Computed values

Within DFT (r2SCAN), rhombohedral Al₂Au₄CuSc (R-3m) is found to have an Al 3p PDOS per atom integrated over occupied states of 2.6 and a barycentre of the filled part of the Al 3p band referenced to the Fermi energy of -4.06 eV.
trigonal PuPaMgO₆ (P-31c) was studied in r2SCAN+U, where its net magnetization equals 0.33 Bohr magnetons per atom.